ordered Al₀.₂₅In₀.₇₅P₀.₂₅As₀.₇₅ (space group Pm), at 4.5 GPa by DFT (PBE) (remark: doubtful) => harmonic mean of the directional hole effective masses 0.112 m_e
GeCO₄ (space group P2₁) by DFT (PBEsol) => harmonic mean of the directional hole effective masses 4.118 m_e
cadmium mercury fluoride Cd₂HgF₆ (space group C2/c) by DFT (PBEsol) (remark: doubtful) => harmonic mean of the directional hole effective masses 5.657 m_e
h-BN (space group P6₃/mmc), +3% uniaxial strain along [0001] by optB88-vdW (remark: doubtful) => harmonic mean of the directional hole effective masses 1.026 m_e
ordered PbS₀.₂₅Se₀.₇₅ (space group P6̄m2) by r2SCAN meta-GGA => harmonic mean of the directional hole effective masses 0.275 m_e
LaYGeI₂, ultrathin sheet, +1.5% biaxial strain in its plane by DFT (PBE) => harmonic mean of the directional hole effective masses 0.506 m_e, elastic strain energy 3.293 meV atom⁻¹, average in-plane stress σ_2D (+ tensile, − compressive) 1.079 N/m
SnSi₂O₆ (space group C222), +3% biaxial strain in the (100) plane by PW91 (remark: doubtful) => harmonic mean of the directional hole effective masses 2.189 m_e
Pb₃Sn₂Se₂Te₃ (space group I4mm), +3% uniaxial strain along [110], other dimensions held by DFT (PBE) => harmonic mean of the directional hole effective masses 0.186 m_e, elastic strain energy 8.493 meV atom⁻¹, uniaxial stress (tension positive) 2.621 GPa